amorphous oxide of In and Ga in the atomic ratio 3:1, O atom (neighbours Ga at 1.86 Å (which has 4 O), In at 2.20 Å (5 O), In at 2.20 Å (6 O), In at 2.25 Å (5 O)), defect-free quenched configuration #4, spectral broadening 1 eV, measured ZnO peak used as the energy calibration standard by r²SCAN with a full core hole (remark: such values missed their lab check; a learned potential made the glass) → O K-edge absorption onset at a cross section of 0.25 Mb 532.16 eV, O K-edge absorption centroid position in the 528–548 eV window 538.24 eV, O K-edge XAS peak position (1st of 2 peaks) 534.5 eV, energy of the 2nd of 2 peaks in the O K-edge XANES 538.8 eV
amorphous In-Ga-Zn oxide (In:Ga:Zn = 1:3:2), O atom (neighbours Ga at 1.91 Å (which has 4 O), Ga at 1.95 Å (4 O), Zn at 2.01 Å (4 O), In at 2.29 Å (5 O); 2.62 Å from the defect) at an O vacancy (charge 0; the missing O was bonded to 2 In, 1 Ga and 1 Zn; nearest metals In at 1.4 Å, Ga at 1.6 Å, In at 2.5 Å, Zn at 2.6 Å and Ga at 3.7 Å) by LAK ΔSCF on r²SCAN geometries (remark: not checked against measurements; a learned potential made the glass) → O 1s binding energy relative to the average for oxygen in the defect-free film 0.91 eV